[PBEsol] TaNbO5 (Cm), (010) surface, 3.9 Å film (remark: doubtful: it includes the strain energy of another functional's geometry): surface energy = 0.71 J/m2
[PBE] S-phase MgCuAl2, (001) surface, 10.6 Å slab (remark: doubtful: it includes the strain energy of another functional's geometry): surface energy = 1.37 J/m2
[PET-OMAD-S (machine-learned potential)] CdHgZn3S5 (R3m, rhombohedral), (11-20) surface, 5.9 Å slab: surface energy = 0.39 J/m2
[PW91] Fe2SeTe (P-6m2, hexagonal), (11-20) surface, 5.8 Å slab (remark: doubtful: it includes the strain energy of another functional's geometry): surface energy = 0.72 J/m2